Computed values

[MVS] ScRhCoIn [F-43m], (110) face, 6.6 Å thick: vacuum work function = 4.12 eV
[TASK] Zr2Pt2GaSb [I-42d], (110) face, 8.8 Å thick (remark: doubtful): vacuum work function = 3.55 eV
[DFT (PBEsol)] Au2Zn2In [I4/mmm], (101) face, 10.7 Å thick: vacuum work function = 4.34 eV
[DFT-LDA] PtZn3 [I4/mmm], (100) face, 9.3 Å thick: vacuum work function = 4.78 eV
[DFT (PBEsol)] CaNi4Sb2 [P42/mnm], (100) surface, 11.3 Å film: vacuum work function = 3.78 eV
[HSE06 hybrid DFT] Mg7Sn [I4/mmm], (100) surface, 4.5 Å film: vacuum work function = 3.74 eV
[DFT (PBEsol)] NbMoS2Se2, P at the S position (P_S) (next to 1 Mo and 2 Nb) in a sheet, site fraction 1/12 (remark: doubtful): vacuum work function = 5.50 eV
[SOGGA] RhPdAs, thin film exposing the (10-10) face, ≈11-Å-thick layer, indices in the ordered crystal's lattice basis: vacuum work function = 4.70 eV
[DFT (PBEsol)] BaInP, (100) film, about 8 Å thick (on the ordered crystal's own axes), with Ca for the outermost Ba (remark: doubtful): vacuum work function = 3.95 eV
[MS-PBEl] Rh4CoAl5 [P4/mmm], (101) face, 11.6 Å thick: vacuum work function = 3.76 eV
[N12] TiNbO4 [Pmma], (100) face, 7.8 Å thick: vacuum work function = 3.86 eV
[DFT (PBEsol)] Cr3CAs [Cmcm], (110) face, 5.6 Å thick (remark: not the ground state): vacuum work function = 4.08 eV
[r2SCAN meta-GGA] filled beta-Mn-type Mo3Pd2N, (001) face, 8.5 Å thick: vacuum work function = 4.33 eV
[r2SCAN meta-GGA] Mg2Ir2Al [Immm], (100) face, 3.9 Å thick: vacuum work function = 4.43 eV
[HSE06 hybrid DFT] ScAuAg [I4mm], (110) face, 7.4 Å thick: vacuum work function = 4.08 eV
[HSE06 hybrid DFT] Mg2LaSnGe, thin film exposing the (100) face, thickness ≈ 9 Å, Al substituted for the outermost Mg: vacuum work function = 3.28 eV